Crystal & Symmetry & Method & Remark & avg. 1NN shell distance (Al site) [Å] \\
\hline
Al2NP & P3m1 & DFT (PBEsol) & doubtful: the result may have an error that comes from the set-up or the analysis & 2.119 \\